Calculated properties

LAK on r2SCAN geometries gives a Zn atom (bonded to 4 O and 1 H; to 4 O without the defect; 1.85 Å from the defect) at interstitial H (charge -1; as H on metal; nearest metals In at 1.8 Å, Zn at 1.9 Å, Ga at 2.7 Å, In at 2.9 Å and In at 3.3 Å) in In-Ga-Zn oxide (amorphous, 3:1:1 metal atomic ratio) (remark: such values missed their lab check; a learned potential made the glass; usually not the lowest form at this charge; the sign means little, as η is near 1) a quadrupole coupling C_Q of ⁶⁷Zn of 10.8 MHz.
LAK on r2SCAN geometries predicts that a Zn atom (bonded to 5 O at 2.00 to 2.41 Å) in In-Ga-Zn oxide (amorphous, 1:1:4 metal atomic ratio) (pristine structure from quench run 3) (remark: such values missed their lab check; a learned potential made the glass) has a quadrupole coupling C_Q of ⁶⁷Zn of 18.2 MHz.
DFT (r2SCAN) predicts that a Zn atom (bonded to 5 O; 3.56 Å from the defect) at an O vacancy holding one H (charge +1; as H on metal; the missing O was bonded to 2 In and 2 Zn; nearest metals In at 1.9 Å, Zn at 1.9 Å, In at 2.4 Å, Zn at 2.4 Å and Zn at 3.7 Å) in In-Ga-Zn oxide (amorphous, 2:1:3 metal atomic ratio) (remark: such values missed their lab check; a learned potential made the glass) has a quadrupole coupling C_Q of ⁶⁷Zn of 14.3 MHz and a field-gradient asymmetry η of 0.64.
LAK on r2SCAN geometries predicts that a Zn atom (bonded to 4 O; 3.61 Å from the defect) at interstitial H (charge -1; as H on metal; nearest metals Ga at 1.5 Å, Zn at 2.5 Å, In at 2.5 Å, Ga at 3.0 Å and Zn at 3.4 Å) in In-Ga-Zn oxide (amorphous, 1:3:2 metal atomic ratio) (remark: such values missed their lab check; a learned potential made the glass; usually not the lowest form at this charge; the sign means little, as η is near 1) has a quadrupole coupling C_Q of ⁶⁷Zn of 18.3 MHz.
LAK on r2SCAN geometries gives a Zn atom (bonded to 4 O; 3.40 Å from the defect) at an O vacancy holding one H (charge -1; as H on metal; the missing O was bonded to 1 In and 3 Zn; nearest metals Zn at 1.7 Å, In at 2.0 Å, Zn at 2.3 Å, Zn at 3.1 Å and Zn at 3.2 Å) in low-density amorphous structure of InGaZnO₄ at 4.75 grams per cubic centimetre (remark: such values missed their lab check; a learned potential made the glass; it may ionize in a larger cell; metals trap two of the electrons, and in HSE06 such forms are almost never as stable as charge +1) a quadrupole coupling C_Q of ⁶⁷Zn of -20.8 MHz.
LAK on r2SCAN geometries predicts that a Zn atom (bonded to 4 O at 1.90 to 2.09 Å) in amorphous gallium zinc oxide with an atomic Ga:Zn ratio of 1:2 (pristine structure from quench run 2) (remark: such values missed their lab check; a learned potential made the glass) has a quadrupole coupling C_Q of ⁶⁷Zn of 22.7 MHz.
LAK on r2SCAN geometries predicts that a Zn atom (bonded to 4 O; 3.42 Å from the defect) at interstitial H (charge +1; as a hydroxyl; nearest metals Ga at 2.3 Å, Zn at 2.4 Å, Zn at 2.5 Å, Zn at 2.6 Å and In at 3.1 Å) in In-Ga-Zn oxide (amorphous, 1:1:2 metal atomic ratio) (remark: such values missed their lab check; a learned potential made the glass) has a quadrupole coupling C_Q of ⁶⁷Zn of -24.9 MHz.
DFT (r2SCAN) gives a Zn atom (bonded to 4 O and 1 H; to 4 O without the defect; 1.83 Å from the defect) at an O vacancy holding one H (charge -1; as H on metal; the missing O was bonded to 1 In and 2 Zn; nearest metals Zn at 1.8 Å, In at 2.1 Å, Zn at 2.8 Å, Zn at 2.8 Å and Zn at 3.0 Å) in In-Ga-Zn oxide (amorphous, 1:3:6 metal atomic ratio) (remark: such values missed their lab check; a learned potential made the glass; it may ionize in a larger cell; metals trap two of the electrons, and in HSE06 such forms are almost never as stable as charge +1) a quadrupole coupling C_Q of ⁶⁷Zn of -10.9 MHz and a field-gradient asymmetry η of 0.57.
DFT (r2SCAN) gives a Zn atom (bonded to 4 O at 1.94 to 1.99 Å) in In-Ga-Zn oxide (amorphous, 3:1:2 metal atomic ratio) (pristine structure from quench run 1) (remark: such values missed their lab check; a learned potential made the glass) a quadrupole coupling C_Q of ⁶⁷Zn of 10.1 MHz and a field-gradient asymmetry η of 0.33.
LAK on r2SCAN geometries gives a Zn atom (bonded to 5 O at 1.93 to 2.41 Å) in amorphous In-Zn oxide (In:Zn = 5:1) (defect-free, quenched sample 1) (remark: such values missed their lab check; a learned potential made the glass) a quadrupole coupling C_Q of ⁶⁷Zn of 31.3 MHz.
DFT (r2SCAN) predicts that a Zn atom (bonded to 3 O; to 4 O without the defect; 1.61 Å from the defect) at an O vacancy (charge 0; the missing O was bonded to 2 In and 1 Zn; nearest metals Zn at 1.6 Å, In at 1.9 Å, In at 2.3 Å, Zn at 2.7 Å and Zn at 3.1 Å) in amorphous indium zinc oxide with an atomic In:Zn ratio of 1:3 (remark: such values missed their lab check; a learned potential made the glass; it may ionize in a larger cell) has a quadrupole coupling C_Q of ⁶⁷Zn of -21.6 MHz and a field-gradient asymmetry η of 0.25.
HSE06 on r2SCAN geometries gives a Zn atom (bonded to 4 O; 3.57 Å from the defect) at interstitial H (charge +1; as a hydroxyl; nearest metals Ga at 2.4 Å, Zn at 2.5 Å, In at 2.5 Å, Zn at 2.7 Å and In at 2.7 Å) in In-Ga-Zn oxide (amorphous, 4:2:3 metal atomic ratio) (remark: such values missed their lab check; a learned potential made the glass) a quadrupole coupling C_Q of ⁶⁷Zn of 31.5 MHz.
DFT (r2SCAN) gives a Zn atom (bonded to 4 O; 3.77 Å from the defect) at an O vacancy holding one H (charge +1; as H on metal; the missing O was bonded to 2 In and 2 Zn; nearest metals Zn at 1.9 Å, In at 2.0 Å, In at 2.2 Å, Zn at 2.4 Å and Zn at 3.0 Å) in In-Ga-Zn oxide (amorphous, 5:1:6 metal atomic ratio) (remark: such values missed their lab check; a learned potential made the glass) a quadrupole coupling C_Q of ⁶⁷Zn of 18.5 MHz and a field-gradient asymmetry η of 0.29.
HSE06 on r2SCAN geometries predicts that a Zn atom (bonded to 5 O at 1.96 to 2.11 Å) in amorphous In-Ga-Zn oxide (In:Ga:Zn = 2:2:1) (defect-free, quenched sample 3) (remark: such values missed their lab check; a learned potential made the glass) has a quadrupole coupling C_Q of ⁶⁷Zn of 30.1 MHz.
DFT (r2SCAN) predicts that a Zn atom (bonded to 5 O; 3.35 Å from the defect) at interstitial H (charge -1; as H on metal; nearest metals In at 1.8 Å, In at 2.1 Å, Zn at 2.3 Å, In at 3.2 Å and In at 3.3 Å) in In-Ga-Zn oxide (amorphous, 5:1:3 metal atomic ratio) (remark: such values missed their lab check; a learned potential made the glass; usually not the lowest form at this charge; includes a lasting rearrangement of the glass) has a quadrupole coupling C_Q of ⁶⁷Zn of 9.8 MHz and a field-gradient asymmetry η of 0.73.
LAK on r2SCAN geometries gives a Zn atom (bonded to 5 O; 3.82 Å from the defect) at interstitial H (charge -1; as H on metal; nearest metals Zn at 1.5 Å, Zn at 1.9 Å, Zn at 2.3 Å, In at 2.7 Å and Zn at 3.3 Å) in In-Ga-Zn oxide (amorphous, 2:1:2 metal atomic ratio) (remark: such values missed their lab check; a learned potential made the glass; usually not the lowest form at this charge; includes a lasting rearrangement of the glass) a quadrupole coupling C_Q of ⁶⁷Zn of -18.0 MHz.
DFT (r2SCAN) predicts that a Zn atom (bonded to 4 O; 3.99 Å from the defect) at an O vacancy holding one H (charge +1; as H on metal; the missing O was bonded to 2 Ga and 1 Zn; nearest metals Ga at 1.7 Å, Zn at 1.8 Å, Ga at 3.0 Å, Zn at 3.5 Å and Zn at 3.5 Å) in amorphous gallium zinc oxide with an atomic Ga:Zn ratio of 1:5 (remark: such values missed their lab check; a learned potential made the glass; includes a lasting rearrangement of the glass) has a quadrupole coupling C_Q of ⁶⁷Zn of 16.3 MHz and a field-gradient asymmetry η of 0.87.
HSE06 on r2SCAN geometries predicts that a Zn atom (bonded to 4 O; 2.40 Å from the defect) at interstitial H (charge +1; as a hydroxyl; nearest metals Zn at 2.4 Å, Zn at 2.4 Å, Zn at 2.5 Å, Ga at 2.6 Å and Ga at 2.7 Å) in amorphous gallium zinc oxide with an atomic Ga:Zn ratio of 1:1 (remark: such values missed their lab check; a learned potential made the glass; includes a lasting rearrangement of the glass) has a quadrupole coupling C_Q of ⁶⁷Zn of -15.6 MHz.
DFT (r2SCAN) gives a Zn atom (bonded to 4 O at 1.92 to 2.05 Å) in amorphous In-Zn oxide (In:Zn = 1:2) (defect-free, quenched sample 1) (remark: such values missed their lab check; a learned potential made the glass) a quadrupole coupling C_Q of ⁶⁷Zn of 19.6 MHz and a field-gradient asymmetry η of 0.45.
LAK on r2SCAN geometries gives a Zn atom (bonded to 4 O; to 5 O without the defect; 3.15 Å from the defect) at interstitial H (charge -1; as H on metal; nearest metals Ga at 1.6 Å, Ga at 2.4 Å, Ga at 2.9 Å, Ga at 3.0 Å and Zn at 3.1 Å) in amorphous gallium zinc oxide with an atomic Ga:Zn ratio of 5:1 (remark: such values missed their lab check; a learned potential made the glass; usually not the lowest form at this charge) a quadrupole coupling C_Q of ⁶⁷Zn of 18.3 MHz.
LAK on r2SCAN geometries predicts that a Zn atom (bonded to 4 O; 3.81 Å from the defect) at interstitial H (charge -1; as H on metal; nearest metals Zn at 1.6 Å, In at 2.1 Å, Ga at 2.7 Å, Zn at 2.8 Å and In at 3.2 Å) in amorphous In-Ga-Zn oxide (In:Ga:Zn = 2:1:1) (remark: such values missed their lab check; a learned potential made the glass; usually not the lowest form at this charge) has a quadrupole coupling C_Q of ⁶⁷Zn of -38.0 MHz.
HSE06 on r2SCAN geometries predicts that a Zn atom (bonded to 5 O at 2.00 to 2.16 Å) in amorphous In-Ga-Zn oxide (In:Ga:Zn = 4:1:1) (defect-free, quenched sample 3) (remark: such values missed their lab check; a learned potential made the glass) has a quadrupole coupling C_Q of ⁶⁷Zn of 26.5 MHz.
LAK on r2SCAN geometries gives a Zn atom (bonded to 4 O; 3.58 Å from the defect) at interstitial H (charge -1; as a hydroxyl; nearest metals Zn at 2.5 Å, In at 2.6 Å, In at 2.7 Å, Zn at 2.8 Å and In at 2.8 Å) in amorphous indium zinc oxide with an atomic In:Zn ratio of 1:1 (remark: such values missed their lab check; a learned potential made the glass; it may ionize in a larger cell; metals trap two of the electrons, and in HSE06 such forms are almost never as stable as charge +1; includes a lasting rearrangement of the glass) a quadrupole coupling C_Q of ⁶⁷Zn of 26.5 MHz.
LAK on r2SCAN geometries gives a Zn atom (bonded to 3 O; to 4 O without the defect; 1.91 Å from the defect) at an O vacancy (charge 0; the missing O was bonded to 1 In, 2 Ga and 1 Zn; nearest metals Ga at 1.6 Å, In at 1.6 Å, Zn at 1.9 Å, Ga at 3.2 Å and Ga at 3.2 Å) in In-Ga-Zn oxide (amorphous, 1:2:1 metal atomic ratio) (remark: such values missed their lab check; a learned potential made the glass; includes a lasting rearrangement of the glass) a quadrupole coupling C_Q of ⁶⁷Zn of 32.5 MHz.